{"compound": "Sr₂Pd", "space_group": "I4/mmm", "system": "Li_Pd, on 1 of 9 sublattice sites", "method": "HSE06", "density of states within about 0.4 eV of the Fermi level [states/eV per atom]": 0.584}
{"compound": "SrAl", "space_group": "Cmcm", "method": "r2SCAN+D3(BJ)-ATM", "density of states within about 0.4 eV of the Fermi level [states/eV per atom]": 0.699}
{"compound": "Sc2IrO6", "space_group": "P42/mnm", "method": "OFR2", "density of states within about 0.4 eV of the Fermi level [states/eV per atom]": 0.603}
{"compound": "DyPd₂Sn", "space_group": "Fm3̄m", "method": "BEEF-vdW", "density of states within about 0.4 eV of the Fermi level [states/eV per atom]": 1.557, "spin polarisation near the Fermi level [%]": -68.40, "largest spin moment on one atom [μB]": 4.588, "observed": "ordered moment 6.7 μB (L2_1 (Heusler), for Dy)"}